tetragonal LaRh2Si2N in I4/mmm (+3% (100) biaxial strain) was studied in GGA-PBEsol (remark: without LO-TO splitting), where its highest phonon wavenumber at q = 0 (without LO–TO splitting) equals 861 cm^-1.

Within r²SCAN, Hg2MnZnS2Se2 in P1 (-1.5% biaxial strain in the (001) plane) is found to have a d_max from Zn to its first coordination shell of 2.454 Å and an ε_zz (z normal to the (001) plane) of 1.245 %.

rhombohedral In2Ga3Al2As7 in R3m was studied in SCAN+rVV10 (remark: doubtful: it includes the strain energy of another functional's geometry), where its formation enthalpy equals -0.4 eV atom⁻¹.

Within DFT-LDA, monoclinic ScAlO3 in P21/m (-1.5% (100) biaxial strain) is found to have a calculated direct gap E_g,dir of 5.077 eV.